With TASK, we obtain for Sr3BiBr3 (space group Pm-3m) a hole mass (harmonic mean over directions) of 0.428 m_e.
Calculations on IrSiTe (space group P21/c) with r²SCAN yield a hole mass (harmonic mean over directions) of 0.359 m_e.
With DFT-LDA, we obtain for tetragonal Na2NbO3F (space group I4mm, tetragonal) a hole mass (harmonic mean over directions) of 1.621 m_e.
Calculations on monoclinic Zn2HfTiN4 (space group P2/m, monoclinic) with GGA-PBEsol (remark: doubtful: two programs disagree under PBEsol) yield a hole mass (harmonic mean over directions) of 0.341 m_e.
Calculations on orthorhombic Na2H2I3Br (space group Fmm2, orthorhombic) with MS1 (remark: doubtful) yield a hole mass (harmonic mean over directions) of 0.739 m_e.
Calculations on half-Heusler ZrPdGe (space group F-43m) with DFT-LDA yield a hole mass (harmonic mean over directions) of 0.522 m_e.
With GGA-PBEsol, we obtain for monoclinic Cs2Na3LiAs2 (space group Pm, monoclinic) (remark: doubtful: the gap is so narrow that the bands may be inverted) a hole mass (harmonic mean over directions) of 0.944 m_e.
Calculations on rhombohedral Na2SrPbCl6 (space group R3, rhombohedral) with TASK (remark: doubtful) yield a hole mass (harmonic mean over directions) of 6.953 m_e.
Calculations on tetragonal ScCuTe2 (space group P-42_1m, tetragonal) with optB88-vdW yield a hole mass (harmonic mean over directions) of 0.263 m_e.
Calculations on trigonal GaB2P3 (space group P3m1, trigonal) with SCAN (remark: doubtful: the gap is so narrow that the bands may be inverted) yield a hole mass (harmonic mean over directions) of 0.286 m_e.
Calculations on monoclinic SnPb5S2Se4 (space group C2/m, monoclinic) with r²SCAN (remark: doubtful) yield a hole mass (harmonic mean over directions) of 0.130 m_e.
With GGA-PBEsol, we obtain for trigonal InScAl6N8 (space group P3m1, trigonal) a hole mass (harmonic mean over directions) of 0.832 m_e, a shear modulus (Hill average) of 80.00 GPa, a Young's modulus (Hill average) of 209.1 GPa, an elastic constant C11 of 313.2 GPa and an elastic constant C12 of 120.5 GPa.
Calculations on orthorhombic AlGa3C2O2 (space group Fmm2, orthorhombic) with SCAN+rVV10 (remark: doubtful) yield a hole mass (harmonic mean over directions) of 0.521 m_e.
Calculations on orthorhombic Zn2CdSe2Te (space group Cmc2_1, orthorhombic) with optB86b-vdW yield a hole mass (harmonic mean over directions) of 0.194 m_e.
Calculations on cubic perovskite BaSiO3 (space group Pm-3m, cubic) with PBEsol+SOC yield a hole mass (harmonic mean over directions) of 0.573 m_e.
Calculations on hexagonal YBiCu2O4 (space group P-6m2, hexagonal) (superlattice with 2/2 periodicity) with GGA-PBEsol yield a hole mass (harmonic mean over directions) of 2.507 m_e and a median energy of the optical transitions of 4.914 eV.
Calculations on monoclinic BaSrCa4P4 (space group C2/m, monoclinic) with GGA-PBEsol (remark: doubtful) yield a hole mass (harmonic mean over directions) of 0.768 m_e.
Calculations on orthorhombic Zn4AlGa3O10 (space group Fmm2, orthorhombic) with r2SCAN+rVV10 yield a hole mass (harmonic mean over directions) of 2.723 m_e.
With r²SCAN, we obtain for rhombohedral LuSc2AlO6 (space group R3, rhombohedral) a hole mass (harmonic mean over directions) of 2.017 m_e, a highest zone-centre vibration of the computed cell of 661.7 cm⁻¹ and an energy of mixing from LuSc3O6 and LuAl3O6 in the R3 structure of 39.58 meV/atom.
With r²SCAN, we obtain for monoclinic InGaAl2As2Sb2 (space group P2, monoclinic) a hole mass (harmonic mean over directions) of 0.154 m_e and a highest zone-centre vibration of the computed cell of 338.8 cm⁻¹.
Calculations on orthorhombic MgNiO2 (space group Pmmm, orthorhombic) with AM05 yield a hole mass (harmonic mean over directions) of 0.879 m_e and a largest spin moment on one atom of 1.177 μB.
Calculations on tetragonal AgBiW2O8 (space group I-4, tetragonal) with TASK (remark: doubtful) yield a hole mass (harmonic mean over directions) of 8.101 m_e.
Calculations on orthorhombic CsZnCuSe2 (space group Cmme, orthorhombic) with GGA-PBEsol yield a hole mass (harmonic mean over directions) of 1.028 m_e, a shear modulus (Hill average) of 11.28 GPa, a Young's modulus (Hill average) of 29.17 GPa, a Poisson's ratio (Hill average) of 0.293 and a longitudinal speed of sound in a polycrystal of 2.701 km/s.
With r2SCAN+D3(BJ), we obtain for tetragonal MgNaAgSnS4 (space group I-4, tetragonal) (remark: doubtful) a hole mass (harmonic mean over directions) of 2.307 m_e.